Computed values

formula  functional  remark  result
amorphous Si₀.₅₂Y₀.₂₁Mg₀.₁₇Al₀.₁O₁.₂₁₈N₀.₃₀₅  r2SCAN+rVV10  a learned potential made the glass; this method failed its lab check; its conductivities tend to be low  Allen-Feldman thermal conductivity (100 K) 0.449 W/(m K); Allen-Feldman thermal conductivity (150 K) 0.648 W/(m K); Allen-Feldman thermal conductivity (200 K) 0.789 W/(m K); Allen-Feldman thermal conductivity (250 K) 0.888 W/(m K); Allen-Feldman thermal conductivity (400 K) 1.06 W/(m K); Allen-Feldman thermal conductivity (500 K) 1.11 W/(m K)
amorphous Si₅₈C₁₉O₇H₁₆ (2.292 g/cm3)  r2SCAN+rVV10  a learned potential made the glass; this method failed its lab check; its conductivities tend to be low  Allen-Feldman thermal conductivity at 300 K 0.664 W/(m K); thermal diffusivity at 300 K 0.367 mm²/s
amorphous (ZnO)₀.₇₆(HfO₂)₀.₂₄  r2SCAN+rVV10  a learned potential made the glass  Cahill-Pohl minimum thermal conductivity at 300 K 0.88 W/(m K); Cahill-Pohl minimum thermal conductivity at high temperature 0.97 W/(m K); longitudinal speed of sound 4.75 km/s; transverse speed of sound 2.32 km/s
amorphous Ge₁₉Te₂₆Se₅₅  r2SCAN with HSE06's shift  a learned potential made the glass; this method failed a lab check: Tauc gap, between like materials  calculated Tauc gap 1.250 eV